According to RPBE, a (11-20)-oriented surface of Ca2NI in R-3m, No. 166 (slab thickness = 3.8 Å) has an E_vac − E_CBM of 1.87 eV.

At the PBE level, a (11-20)-oriented surface of CaHfO2F2 in R3m, No. 160 (slab thickness = 5.5 Å) shows an E_vac − E_CBM of 2.40 eV.

At the revPBE+D3(BJ) level, the (110) surface of SrCaPCl in P4/mmm (12.1 Å film) shows an E_vac − E_CBM of 2.22 eV.

According to r2SCAN+D3(BJ), a two-dimensional structure of α-zirconium nitride iodide (thickness 1 layer) has an E_vac − E_CBM of 4.42 eV.

According to WC, a (11-20)-oriented surface of ordered In0.5Al0.5P0.5Sb0.5 in P3m1, No. 156 (slab thickness = 6.4 Å) has an E_vac − E_CBM of 4.70 eV.

According to PBE, a (110)-oriented surface of zinc blende cadmium oxide (slab thickness = 3.5 Å) has an E_vac − E_CBM of 4.69 eV.

According to r2SCAN, a (110)-oriented surface of TiCoBi in F-43m, No. 216 (slab thickness = 4.2 Å) has an E_vac − E_CBM of 3.95 eV.

According to PBEsol, a (110)-oriented surface of ordered Cd0.5Hg0.5Te in Pmc21, No. 26 (slab thickness = 11.9 Å) has an E_vac − E_CBM of 4.30 eV.

According to r2SCAN+D3(BJ), a sheet of Mo2SSe3 in P2/m (1 layer) (remark: doubtful) has an E_vac − E_CBM of 4.22 eV.

According to PBE, a sheet of HfSSe in Cm (2 layers) (remark: doubtful) has an E_vac − E_CBM of 5.21 eV.

According to HSE06, the (110) surface of β-Zn2V2O7 in C2/m (10.1 Å film) has an E_vac − E_CBM of 4.84 eV.

At the PBE+D3 level, a (001)-oriented surface of GaAlS3 in C2/m, No. 12 (slab thickness = 13.5 Å) shows an E_vac − E_CBM of 4.89 eV.